Computed values

- Al2Ge4O11 [P-1]: r²SCAN+D3(BJ) wavenumber of the lowest-lying optical phonon at the Brillouin zone centre (negative if imaginary) 67.48 cm-1, average electronic part of the relative permittivity 2.760, direction-averaged n(0) 1.661
- InGaAlAs3 [Cc]: PBEsol heat of formation -0.31 eV per atom
- HfZrSe3Te [P3m1]: r²SCAN+rVV10 volume per atom 26.8 Å3/atom
- BaCuPF [P4/nmm]: LDA (remark: doubtful: it includes the strain energy of another functional's geometry) heat of formation -1.87 eV per atom
- TaAuCuZn [F-43m], on the lattice of HfAuCuZn: r²SCAN+SOC DOS near E_F (about ±0.2 eV) 0.420 states/eV per atom, ⟨v_F⟩ 4.689 10⁵ m/s
- Fe3Al [Fm-3m]: AM05 DOS near E_F (about ±0.2 eV) 0.881 states/eV per atom, ⟨v_F⟩ 2.441 10⁵ m/s, spin polarization ratio near the Fermi energy -38.32 %, largest on-site spin moment 2.352 μ_B; vs experiment: ordered moment 2.14 μB (for Fe, Fe I site)
- SbOCl2Br [C2/m]: HSE06+D3(BJ) (remark: without LO-TO splitting) highest-frequency Γ mode without LO–TO splitting 801 cm-1
- ScYN2 [P2/m]: PBEsol heat of formation -1.93 eV per atom
- MgCd2HgS4 [Pm]: r²SCAN (remark: without LO-TO splitting) highest-frequency Γ mode without LO–TO splitting 337 cm-1
- Cu2CdSiS2Te2 [C2], +2% uniaxial strain along [001]: LDA energy relative to the unstrained structure 1.435 meV atom⁻¹, uniaxial normal stress (compression negative) 1.052 GPa
- SnPt2Se6 [P-3m1]: r²SCAN+D3(BJ)+SOC heat of formation -0.43 eV per atom
- SrMgCu2Hg2 [P-3m1]: LDA heat of formation -0.27 eV per atom
- LuOH [R-3m]: r²SCAN reciprocal of the direction-averaged inverse hole effective mass 0.826 mₑ
- PbCd4Te4Se [Imm2]: r²SCAN (remark: doubtful: the cell and its end members may not have kept one structure) ΔH_mix relative to PbCd4Te5 (Imm2) and PbCd4Se5 (Imm2) 0.659 meV atom⁻¹
- Ir3P3I5Cl [P31m]: vdW-DF2 highest Γ-point phonon frequency of the simulation cell 410.5 cm-1
- Al3Ga2PAs4 [Imm2], at 0.5 GPa: GFN1-xTB (tight binding) (remark: without LO-TO splitting) highest-frequency Γ mode without LO–TO splitting 387 cm-1
- KNaLiVS4 [I-4]: MVS calculated electronic band gap 1.68 eV
- Y3TaO7 [C2221]: PBEsol calculated electronic band gap 3.56 eV
- InAl2PAs2 [Immm]: HSE06 (remark: without LO-TO splitting) highest-frequency Γ mode without LO–TO splitting 283 cm-1
- Sr2ScRuO6 [Fm-3m]: rSCAN (remark: not the ground state) heat of formation -2.79 eV per atom
- Ag2HOCl [P4mm]: optB88-vdW (remark: without LO-TO splitting) highest-frequency Γ mode without LO–TO splitting 3453 cm-1
- Ru2CoAl4 [R-3m], -1% uniaxial strain along [11-20]: HSE06 calculated electronic band gap 0.00 eV
- CaMg5P4 [P-3m1]: PBEsol calculated electronic band gap 1.14 eV
- CaCd3Zn [I4mm]: BEEF-vdW DOS near E_F (about ±0.2 eV) 0.499 states/eV per atom
- Na2HgSiS3Se [Cm]: HSE06 calculated E_g (direct) 2.630 eV
- Ag2CdSnSeS3 [Pm]: PET-OMAD-S (machine-learned potential) volume per atom 24.8 Å3/atom
- MgHfBi [P4/nmm]: HSE06 volume per atom 23.9 Å3/atom
- OsRu3Se8 [R-3]: r²SCAN volume per atom 17.8 Å3/atom
- LuSbO4 [I4_1/a]: r²SCAN (remark: doubtful) reciprocal of the direction-averaged inverse hole effective mass 3.127 mₑ
- NaBVO4 [I-4]: r²SCAN wavenumber of the lowest-lying optical phonon at the Brillouin zone centre (negative if imaginary) 136.3 cm-1
- MnCo3Ga2 [P2/m]: r²SCAN volume per atom 11.7 Å3/atom
- stannite Cu2HgSnTe4: r²SCAN+D3(BJ)-ATM volume per atom 29.8 Å3/atom